Calculated properties

When dihafnium silicide (Hf₂Si) [I4/mcm] is calculated with DFT-r2SCAN, the density is 11.51 g/cm³, the energy above competing phases is -75 meV/atom, the cohesive energy is 6.59 eV/atom and the states at Fermi level is 0.38 per eV per atom. Experiment gives Hf2Si (I4/mcm) a density of 11.685 g/cm³ (X-ray).
When Ce2ThO6 [P-3m1] is calculated with DFT-r2SCAN, the density is 8.11 g/cm³, the energy above competing phases is 7 meV/atom and the cohesive energy is 7.31 eV/atom.